Simulation summary

compound; system; theory; shortest La-Cl distance (center to ligand) [Å]; longest La-Cl distance (center to ligand) [Å]; La-O distance [Å]; smallest Cl-La-Cl angle [degrees]; largest Cl-La-Cl angle [degrees]; smallest Cl-La-O angle [degrees]
gaseous LaCl3(OH2); name: aquatrichlorolanthanum; ωB97X-D3(BJ); 2.610; 2.627; 2.544; 119; 121; 82